DFT results

compound & symmetry & functional & remark & mixing enthalpy with respect to P-6m2 HfNbN2 and P-6m2 ZrNbN2 [meV atom⁻¹] \\
\hline
HfZr3Nb4N8 (hafnium zirconium niobium nitride) & P-6m2 & PBE & doubtful: it includes the strain energy of another functional's geometry & 0.413 \\